r2SCAN + transition-state theory run on H_i in a-In-Zn-O (In:Zn = 1:1), model 1 (162 atoms/cell) (remark: a learned potential made the glass; the activation energy is too high, to judge by measurements) finished: lg(D / cm² s⁻¹) at 100 °C for q = +1 = -16.3, lg(D / cm² s⁻¹) at 200 °C for q = +1 = -13.2, lg(D / cm² s⁻¹) at 300 °C for q = +1 = -11.2, lg(D / cm² s⁻¹) at 400 °C for q = +1 = -9.8
HSE06 + transition-state theory with r2SCAN prefactors run on H_i in a-Ga-Zn-O (Ga:Zn = 5:1), model 4 (174 atoms/cell) (remark: a learned potential made the glass; the activation energy is too high, to judge by measurements) finished: log10 of the defect diffusion coefficient in cm²/s at 100 °C, with the Fermi level at the CBM and trapping at charge -1 = -22.3, log10 of the defect diffusion coefficient in cm²/s at 200 °C, with the Fermi level at the CBM and trapping at charge -1 = -17.7, log10 of the defect diffusion coefficient in cm²/s at 300 °C, with the Fermi level at the CBM and trapping at charge -1 = -14.8, log10 of the defect diffusion coefficient in cm²/s at 400 °C, with the Fermi level at the CBM and trapping at charge -1 = -12.7